Calculated properties

formula; space group; case; functional; remark; result
cubic Ga3AlP4; P-43m; Cr(Ga), atomically ordered alloy, growth limit most favourable to defect formation, chromium and gallium chemical potentials of -1.01 and -0.91 eV, respectively, measured from the elements; r²SCAN with HSE06 band edges; not checked against measurements; "energy of formation for net charge +1 with the electron chemical potential at the VBM 1.04 eV; energy of formation for net charge 0 with the electron chemical potential at the VBM 1.74 eV; energy of formation for net charge -1 with the electron chemical potential at the VBM 2.95 eV; energy of formation for net charge -2 with the electron chemical potential at the VBM 4.91 eV; formation energy with the Fermi level at midgap 1.74 eV"
second transition state in the aqueous cleavage of the Sn-O bond of Sn(OH)3-OZn(OH)(H2O)2 (a cluster model of an oxide of In, Ga, Zn or Sn, such as IGZO or ITO) by HF; -; "3 further explicit waters, etchant at 1 mol/L, a path on which the metal first binds the new group; at this point: Sn-O breaks"; ωB97M-V/SMD//B3LYP-D4; -; "Sn-O Wiberg bond order (bond to the leaving group) 0.08; IAO net charge q(Sn) of the central atom 1.98 e; q_IAO(leaving O) -1.10 e"
amorphous 1:4:1 indium-gallium-zinc oxide; -; "In atom (bonded to 5 O and 1 H; to 6 O without the defect; 2.15 Å from the defect) at an O vacancy holding two H (charge 0; as two H on metals; the missing O was bonded to 3 Ga; nearest metals Ga at 2.1 Å, Ga at 2.3 Å, Ga at 2.9 Å, Zn at 3.0 Å and Ga at 3.2 Å)"; HSE06 on r²SCAN geometries; "such values missed their lab check, which had only other elements; a learned potential made the glass; includes a lasting rearrangement of the glass"; nuclear quadrupole interaction constant C_Q(¹¹⁵In) -191 MHz
Si(111), with one OH on each top Si atom; -; reaction O-H* + Ti(NMe2)4 → O-Ti(NMe2)3* + HNMe2 (first ligand exchange), A_cell = 1.15 nm²; r²SCAN+rVV10; -; post-step minus pre-step surface dipole moment per cell (outward positive, any released gas excluded) 0.23 e Å
the aqueous oxidation of the Ge-Si bond of GeH2(SiH3)-SiH3 (a cluster model of SiGe) by H2O2; -; 2 further explicit waters, etchant at 1 mol/L, multistep oxidation; DLPNO-CCSD(T)/CBS//B3LYP-D4 plus ωB97M-V/SMD solvation; "this method missed its lab check; the change with temperature is unreliable; ωB97M-V's barriers for Ge and SiGe are far above those from measured etch rates"; per-bond log10 TST rate (rate in s⁻¹) for 1 M etchant at T = 80 °C -9.7
hexagonal GaN; P63mc; interstitial Ni atom at an edge-type threading dislocation (a-type), Burgers vector 1/3⟨11-20⟩, line along [0001], glide plane (1-100), core structure: 5/7 ring, one defect per 10.4 Å of line; HSE06 on r²SCAN geometries; "the same calculation in r2SCAN missed its lab check in Si; relaxed with another moment than in these methods"; Eb to the dislocation, attraction positive, EF − E_VBM = 51% of Eg, q = 0 at the core and +1 in the bulk 3.85 eV
clean (001)-oriented C54 TiSi2 surface; -; Ti atom (bonded to 4 I, and to 2 Si and 2 Ti of the surface) of intact adsorbed TiI4, surface coverage 0.64 nm⁻²; RPBE ΔSCF on r²SCAN+rVV10 geometries; "not checked against measurements; the thin slab distorts; the surface is metastable, as it has a lower form; partly dissociated, with a bond stretched by over 18%; less sure for a transition metal in a compound"; core-level Ti 2p3/2 binding-energy shift (relative to Ti bonded to 4 I in gaseous titanium tetraiodide, after adding the adsorbate-free surface's work function) -4.84 eV
ZrSiO4; I41/amd; interstitial Hf, in the lowest form on its migration path; HSE06 hybrid DFT; not checked against measurements; "lowest principal value of the defect elastic dipole, q = +4, Fermi energy at the valence-band maximum (expansion positive) 16.6 eV; second-largest principal value of the elastic dipole tensor Pij at q = +4 with the Fermi level at the valence band edge (positive sign for expansion) 28.4 eV; highest principal component of the elastic dipole tensor, P_max (charge state +4, Fermi level at the valence band maximum, positive for expansion of the host) 38.5 eV"
tetragonal SrTiO3; -; V(Ti), total magnetic moment 1 μB for q = -1 and 0 μB for q = -2, metastable configuration at q = -1; DD-r²SCAN; "one charge is never the lowest (negative U); depends on the cell's size; may include a distortion of the host itself; from an extrapolated curve; such values missed their lab check"; "lattice relaxation energy in charge state -1, starting from the relaxed structure of charge state -2 1.44 eV; HR factor, q = -1, starting at the q = -2 geometry 39"
monoclinic ZrO2; P21/c; Nb on Zr's site next to Si on Zr's site, in its lowest form at each charge; r2SCAN meta-GGA; not checked against measurements; "relaxation volume at charge +1, Fermi level at the top of the valence band -5.0 Å3; V_rel (q = +1, EF = CBM) -4.9 Å3; biaxial strain coefficient of the formation energy ((001) plane, tensile strain positive) in charge state +1, Fermi energy at the valence-band maximum 161 meV/%; dE_f/dε (uniaxial stress ∥ [100], tensile ε > 0, q = +1, EF = E_VBM) 22 meV/%"
iridium interstitial in amorphous Y2Si2O7; -; EF = E_CBM − Eg/2; HSE06 on r²SCAN geometries; "not checked against measurements; a learned potential made the glass"; stable charge state q 1 e
an O vacancy with added H near the interface of amorphous Al2O3 on SnO(001); -; 1.1 Å into the amorphous Al2O3 from interface 1; HSE06+D3(BJ); one site in one model; "total spin magnetic moment (q = +1) 0.00 μB; closest-neighbor bond length of the H atom, to Al, charge state +1 1.693 Å; Q(H) from IAO analysis, charge state +1 -0.24 e"
Sb2Te3; -; Te primary knock-on atom (PKA), tetradymite structure, PKA bonded to 3 Sb, 140-atom supercell at 0 K, r2SCAN+rVV10 lattice, recoil along [0.93 -1 0.07 0.06], 19° from the nearest bond direction, impact parameter 1.0 Å with the Sb atom 2.8 Å ahead; r²SCAN molecular dynamics; "not checked against measurements; from the kinematics of one head-on collision with a free atom"; "threshold H ion energy for any lasting displacement damage 579 eV; threshold He ion energy for any lasting displacement damage 153 eV; threshold B ion energy for any lasting displacement damage 62.5 eV; threshold F ion energy for any lasting displacement damage 39.9 eV; threshold Ar ion energy for any lasting displacement damage 24.8 eV; threshold As ion energy for any lasting displacement damage 19.3 eV"
post-reaction complex of the ligand exchange SnHCl + AlH3 → SnH2 + AlH2Cl in the gas phase; -; spin singlet; PBE0-D3(BJ)//ωB97X-D3(BJ); not checked against measurements; enthalpy at 298 K with respect to the infinitely separated reactants -181.4 kJ mol⁻¹
bare Cu(111); -; "surface Cu atom (bonded to 9 Cu, and to Mo of the adsorbate; 0.2 Å below the adsorbate-free surface's top heavy atom) beside the adsorbed product of the step MoCl4* → MoCl3* + Cl* (earlier: MoCl5 dissociates at its bond to Cl), coverage 1.14 per nm²"; PBEsol ΔSCF on r²SCAN+rVV10 geometries; "its lab check passed, but had no case like this; the product may have lower forms"; "binding energy of the Cu 2p3/2 photoemission line (zero at the Fermi level, calibrated using one measured line) 933.00 eV; binding energy offset of the copper 2p3/2 photoemission peak from the substrate's own peak 0.19 eV"
β-phase Ga2O3 (010) facet with a hydroxyl layer of 5.8 terminally bound and 5.8 bridge-bonded OH per nm²; -; "surface Ga atom (bonded to 5 O, and to O of the adsorbate; 1.8 Å below the adsorbate-free surface's top heavy atom) beside intact adsorbed HCOOH, surface coverage 0.73 nm⁻²"; r²SCAN on r²SCAN+rVV10 geometries; "partly dissociated, with a bond stretched by over 18%; at best metastable, as a reacted form is lower"; "ground-state q_Bader(Ga) 2.00 e; final-state Bader charge of Ga, including the core-hole charge 2.41 e"
thermal ALD of MoSi2 with MoCl5 precursor followed by Si3H8 co-reactant on MoSi2(10-11) (hexagonal phase, Si termination); -; doses: 10 Pa for 2 s then 100 Pa for 10 s, with 5 s purges; a mean-field microkinetic model on optB88-vdW//rev-vdW-DF2 (worse than guessing on published processes); "this model missed its lab check; some by-products' volatility is assumed; saturation is unsure, as dense layers rebuild the surface; no growth of MoSi2; that may be false, as this functional puts deposition too far uphill; the amount may depend on the film's assumed reach"; "net Mo growth per cycle at 100 °C 0.00 atoms/nm²; net Si growth per cycle at 100 °C 0.00 atoms/nm²; net Mo growth per cycle at 200 °C 0.00 atoms/nm²; net Si growth per cycle at 200 °C 0.00 atoms/nm²"
isolated B adatom on Al(110); -; -; transition-state theory on RPBE with r²SCAN+rVV10's prefactor; the same calculation in r2SCAN+rVV10 missed its lab check on barriers; "k_hop,2 per path, second-easiest direction (T = 25 °C) 0.0012 s⁻¹; k_hop,2 per path, second-easiest direction (T = 100 °C) 2.0 s⁻¹; k_hop,2 per path, second-easiest direction (T = 250 °C) 9000 s⁻¹; k_hop,2 per path, second-easiest direction (T = 400 °C) 960000 s⁻¹"
orthorhombic HfO2; Pca21; W(Hf), charge -1, spin 3/2, about C1 symmetry, nucleus: W with 6 O at 2.07 to 2.23 Å, part of the defect and with the most spin; PBEsol on HSE06 geometries; the electron may be partly the host's own; Voronoi spin population of the atom 2.041 electrons
MgO; Fm-3m; B on Mg's site next to Sc on Mg's site, charge +1, spin 1/2, about Cs symmetry, nucleus: O with 6 Mg at 2.09 to 2.12 Å, 2.99 Å from the atom with the most spin; PBEsol on HSE06 geometries; -; "¹⁷O hyperfine coupling (Axx + Ayy + Azz)/3 -15.6 MHz; anisotropic ¹⁷O hyperfine coupling constant b (A∥ = a + 2b) -0.36 MHz; ¹⁷O nuclear quadrupole coupling e²Qq/h 0.40 MHz; Voronoi spin population of the atom 0.004 electrons"
the aqueous cleavage of the Hf-O bond of HfF3-OSi(OH)3 (a cluster model of a silicate of Hf) by HF with H3O⁺; -; 3 further explicit waters, etchant at 1 mol/L, its parts already together, a second alternative to the lowest path found, a path on which the metal first binds the new group; ωB97M-V/C-PCM//B3LYP-D4; "this method missed its lab check; the metal has fewer neighbors than in many solids, so may react far more easily than its film; the metal may hold too few waters; ωB97M-V's barriers on metals are below measured ones; forms with a further bridge, which can be much lower, were left out"; overall free-energy barrier ΔG‡ (25 °C, largest climb from the reactants or any earlier minimum) 32.2 kJ mol⁻¹
H interstitial near the Ge(111) interface with GeO2; -; 2.2 Å inside a-GeO2 from interface 1, O coordination number 1 (q = +1) and 1 (q = -1); HSE06 hybrid DFT; "one site in one model; one charge is only metastable; the H stays a proton, with its electrons on the stack's own atoms; this method missed its lab check"; "thermodynamic transition level ε(+1/0) relative to the Ge valence band maximum 0.78 eV; CTL (+1/0) depth below the Ge CBM -0.11 eV; +1/0 CTL referenced to the VBM of amorphous GeO2 4.14 eV; trap level (+1/0) below EC of a-GeO2 1.04 eV"
amorphous gallium zinc oxide with an atomic Ga:Zn ratio of 1:1; -; "Zn atom (neighbours O at 1.93, 1.98, 2.23 and 2.36 Å; H at 1.69 Å; nearest metal Zn at 2.74 Å; 1.69 Å from the defect) at interstitial H (charge -1; as H on metal; nearest metals Zn at 1.7 Å, Zn at 1.7 Å, Zn at 2.8 Å, Zn at 3.1 Å and Ga at 3.2 Å)"; LAK on r²SCAN geometries; "such values missed their lab check; a learned potential made the glass; usually not the lowest form at this charge"; "nuclear quadrupole coupling constant C_Q of ⁶⁷Zn 23.3 MHz; η (EFG) 0.58"
free-standing Hf0.5Zr0.5O2 slab (parent phase: polar orthorhombic Pca21, orientation: (111), cation layers: 6); -; c as polar axis, alternating Hf and Zr planes, 1×2 cell, positive face terminated by 2 OH⁻ and negative face by 2 H⁺, 2 Y for Hf with 1 O vacancy per cell of 91 Å², dopants in the outermost cation layer on the positive side; r²SCAN+rVV10; "not checked against measurements; includes a lasting rearrangement of the host"; dopant solution energy (bixbyite Y2O3 consumed, monoclinic HfO2 formed) -1.070 eV per Y